First-principles data

Compound; System; Theory; DOS near EF (about ±0.4 eV) [states/eV per atom]; DOS spin polarization near EF [%]; net spin magnetic moment per cell [μ_B]; Maximum local spin moment [μ_B]
Ti2ZrMoSe8; neutral Se vacancy (next to 1 Mo and 2 Ti) in a sheet, 24-atom cell; DFT-PBEsol; 0.483; 0.22; 0.720; 0.427